Calculated properties

Compound	Symmetry	System	Functional	Remark	ΔE$_f$ [eV atom⁻¹]	measured
BaAl2Hf2O8	P-3	-	HSE06	doubtful: it includes the strain energy of another functional's geometry	-3.3	-
WMoTl$_2$CaO$_8$	No. 160	-	HSE06	-	-2.0	-
Cu$_3$LaO$_4$	No. 223	-	r2SCAN	-	-1.6	-
IrTi$_2$WO$_8$	No. 35	-	LDA	doubtful: it includes the strain energy of another functional's geometry	-2.7	-
AlZnRh$_2$Fe$_2$Ti$_2$	No. 115	-	PET-OMat-S (machine-learned potential)	-	-0.6	-
Mo2VS3Se3	Cm	-	rev-vdW-DF2	-	-0.9	-
Cr3Mo3Ge2	R32	-	LDA	doubtful: it includes the strain energy of another functional's geometry	-0.1	-
La$_3$SO$_3$	No. 148	-	PBEsol	-	-3.1	-
ordered Sn$_{1.5}$Si$_{1.5}$C$_2$	No. 44	-	vdW-DF2	doubtful: it includes the strain energy of another functional's geometry	1.0	-
FeNi	No. 221	-	r2SCAN	-	0.0	-
ZrPbP$_2$O$_8$	No. 12	-	LDA	doubtful: it includes the strain energy of another functional's geometry	-2.7	-
SrAu4Sb4	I4/m	-	GAM	doubtful: it includes the strain energy of another functional's geometry	-0.1	-
CuGeSbSe	No. 160	-	MACE-MPA-0 (machine-learned potential)	-	-0.1	-
ScAgZn6	Amm2	-	SG4	doubtful: it includes the strain energy of another functional's geometry	-0.1	-
HgMgSi$_2$P$_4$	No. 82	-	r2SCAN	doubtful: it includes the strain energy of another functional's geometry	-0.3	-
Pb$_3$La$_4$	No. 148	-	r2SCAN	doubtful	-0.8	Pb3La4 (phase not stated): formation enthalpy = -489.1 kJ/mol (direct isoperibol calorimetry)
Hf2VS5Te	P3m1	-	MACE-MPA-0 (machine-learned potential)	doubtful: it includes the strain energy of another functional's geometry	-1.1	-
AlCoRuNb	No. 216	-	HSE06	doubtful: it includes the strain energy of another functional's geometry	-0.7	-
PtFe$_5$Mn$_2$	No. 99	-	r2SCAN	doubtful: the cell isn't fully relaxed	0.0	-
Pt$_2$La$_3$CaSi$_2$	No. 2	-	PET-MAD-S 1.6 (machine-learned potential)	-	-1.0	-
Lu$_2$AsTe	No. 164	-	r2SCAN	-	-1.5	-
Hg$_4$SSe$_2$Te	No. 10	-	r2SCAN	-	-0.1	-
NbTaLa$_2$N$_4$O$_2$	No. 6	-	r2SCAN	-	-2.2	-
AgAlO2	Pna21	-	LAK	doubtful: it includes the strain energy of another functional's geometry	-2.2	-
Rb$_3$TeO$_3$F$_3$	No. 146	-	GAM	-	-1.9	-
MnLi2SiTe4	I-42m	-	HSE06	doubtful: it includes the strain energy of another functional's geometry	-0.7	-
Zn$_4$FeSc$_2$Ge$_2$	No. 139	FM ordering	PBEsol	-	-0.3	-
delafossite ScAgO$_2$	-	-	RPA@r2SCAN	-	-2.5	-
Sr4AuHg3	Pmm2	-	PBEsol	doubtful: it relaxed to a cell whose proportions differ from the given one's by over 8%	-0.6	-
CoNi3Pd2	P3m1	-	r2SCAN	doubtful: it includes the strain energy of another functional's geometry	0.1	-
MgRbSb	No. 129	-	rSCAN	-	-0.7	-
MgRb$_2$Cl$_2$Br$_2$	No. 139	-	r2SCAN	-	-2.1	-